{"formula": "gas-phase reaction [In(OtBu)]2 → 2 In(OtBu)", "xc": "ωB97M(2)//PBE0-D3(BJ)", "remark": "not checked against measurements", "dissociation enthalpy at 298 K [kJ/mol]": 149.8}
{"formula": "the gas-phase reaction [MgF2]2 → 2 MgF2", "xc": "PBE0-D3(BJ)", "remark": "not checked against measurements", "dissociation enthalpy at 298 K [kJ/mol]": 247.3, "reaction entropy at 298 K and 1 bar [J/(mol K)]": 140}
{"formula": "the gas-phase reaction [BF3]2 → 2 BF3", "xc": "CCSD(T)//PBE0-D3(BJ)", "remark": "not checked against measurements; the dimer is a loose pair", "dissociation enthalpy at 298 K [kJ/mol]": 4.6}
{"formula": "gas-phase reaction [BCl3]2 → 2 BCl3", "xc": "ωB97M(2)//PBE0-D3(BJ)", "remark": "not checked against measurements; the dimer is a loose pair", "dissociation enthalpy at 298 K [kJ/mol]": 7.3}
{"formula": "the gas-phase reaction [CuF]2 → 2 CuF", "xc": "PBE0-D3(BJ)", "remark": "not checked against measurements", "dissociation enthalpy at 298 K [kJ/mol]": 176.1, "reaction entropy at 298 K and 1 bar [J/(mol K)]": 126}
{"formula": "gas-phase reaction [VPh4]2 → 2 VPh4", "xc": "ωB97M-V//PBE0-D3(BJ)", "remark": "not checked against measurements; a ground state's spin is unsure; the dimer is a loose pair", "dissociation enthalpy at 298 K [kJ/mol]": 64.3, "Gibbs energy of reaction at 298 K and 1 bar [kJ/mol]": -7, "Gibbs energy of reaction at 500 K and 1 bar [kJ/mol]": -58, "Gibbs energy of reaction at 700 K and 1 bar [kJ/mol]": -108}
{"formula": "the gas-phase reaction [WMe5]2 → 2 WMe5", "xc": "CCSD(T)//PBE0-D3(BJ)", "remark": "not checked against measurements", "dissociation enthalpy at 298 K [kJ/mol]": 63.3}
{"formula": "gas-phase reaction Rh2Cl2(PF3)4 → 2 RhCl(PF3)2", "xc": "rev-vdW-DF2//PBE0-D3(BJ)", "remark": "not checked against measurements", "dissociation enthalpy at 298 K [kJ/mol]": 203.9}